According to r²SCAN with HSE06 band edges, ZnV2O6 (Pbcn) has a p-type doping limit above the VBM of 1.93 eV and an n-type Fermi-level limit below the conduction band edge of 0.51 eV. According to PBE0, silicon-site magnesium complexed with interstitial potassium in α-quartz silicon dioxide has an Eb (> 0 is attractive) for Mg(Si)⁻ + Kᵢ⁺ -> (Mg(Si)-Kᵢ)⁰ of 1.83 eV and an Eb (> 0 is attractive) for Mg(Si)²⁻ + Kᵢ⁺ -> (Mg(Si)-Kᵢ)⁻ of 2.61 eV. At the r²SCAN+U level, the (10-1) surface of SrFe3O(PO4)3 (P21/m) (ending in SrO over P) shows a surface energy γ of 2.02 J/m^2. At the r²SCAN level, a FeB-type PtNd(100) slab (Pt termination above Nd) shows a surface energy γ of 1.18 J/m^2. At the r²SCAN with HSE06 band edges level, nitrogen-site carbon in wurtsalt ZrZnN₂ (crystallographic site 1c: x/a = 2/3, y/b = 1/3, z/c = 0.19) (remark: further charges may be stable) shows a ZPL position for electron capture by a center of charge 0 of 2.51 eV, a lattice relaxation energy for electron capture by the 0 charge state of 0.51 eV, a mean phonon energy ħω for electron capture at q = 0 of 54 meV, a lower bound on the HR factor for electron capture at charge 0 of 9.6, a classical activation energy for non-radiative electron capture by a centre of charge 0 of 1.93 eV and a luminescence band maximum for radiative capture of an electron by the defect with charge 0 of 1.99 eV. At the HSE level, a ScAlB₂O₆(21̄1̄6) slab (R3̄, #148) (O termination above B, O, O, O, ScAl and O, from the bulk band edges) shows a conduction band minimum below the vacuum level of 1.89 eV. At the HSE level, strontium-site lanthanum in SrSeO₃ (strontium selenite) (P2₁/m, #11) shows a (+/-) transition level above the valence band of 3.68 eV and a (+/-) transition level below the conduction band of 1.47 eV. At the r²SCAN+rVV10 level, Cd₂SeS (P3m1, #156) shows a nearest-neighbour bond length d(Cd–S) of 2.54 Å and a nearest-neighbour bond length d(Cd–Se) of 2.62 Å.